Task: estimate the LAK result for a (11-20)-oriented surface of ordered Ga0.5Al0.5N [R3m] (film thickness 9.4 Å) (remark: doubtful: it includes the strain energy of another functional's geometry).
Answer: surface energy 2.21 J/m^2

Q: What does GGA-PBEsol give for the (100) surface of LiFeP [P4/nmm] (9.2 Å film) (remark: doubtful)?
A: The surface energy is 1.85 J/m^2.

Task: estimate the PET-OMat-S (machine-learned potential) result for a (1 0 0)-oriented surface of ordered InP0.6As0.4 [I-4m2] (film thickness 8.6 Å).
Answer: surface energy 0.51 J/m^2

Q: What does PBE+D3(BJ) give for a (11-20)-oriented surface of 2H-ZnSe (film thickness 11.9 Å)?
A: The surface energy is 0.56 J/m^2.
As measured, ZnSe (F-43m) has a surface energy of 0.6 J/m² ((110) face, fracture energy, fracture experiments).

Task: estimate the PET-OMat-S (machine-learned potential) result for a (0001)-oriented surface of Pt2 Sn3 [P6_3/mmc] (film thickness 13.0 Å).
Answer: surface energy 0.68 J/m^2

Q: What does GGA-PBEsol give for the (11-20) surface of TaNbCN [R3m] (7.8 Å film)?
A: The surface energy is 3.03 J/m^2.

Task: estimate the SevenNet-l3i5 (machine-learned potential) result for a (0001)-oriented surface of akimotoite (MgSiO3) [R-3] (film thickness 18.3 Å).
Answer: surface energy 0.97 J/m^2

Task: estimate the PET-OMat-S (machine-learned potential) result for a (11-20)-oriented surface of WC-type TaN (film thickness 10.2 Å).
Answer: surface energy 2.56 J/m^2

Task: estimate the GGA-PBE result for a (0 0 1)-oriented surface of Si6 Ta2 W1 [C222] (film thickness 19.6 Å) (remark: doubtful: it includes the strain energy of another functional's geometry).
Answer: surface energy 2.23 J/m^2

Q: What does revTPSS give for a (10-11)-oriented surface of Li2 N2 Sn1 [P-3m1] (film thickness 5.1 Å) (remark: doubtful: it includes the strain energy of another functional's geometry)?
A: The surface energy is 0.89 J/m^2.

Task: estimate the GGA-PBEsol result for a (1 0 0)-oriented surface of Ni4 Pt1 [C2/m] (film thickness 3.6 Å).
Answer: surface energy 2.33 J/m^2

Task: estimate the PET-MAD-S 1.6 (machine-learned potential) result for a (0 1 0)-oriented surface of ZrGa2-type TiAl2 (film thickness 6.0 Å).
Answer: surface energy 1.73 J/m^2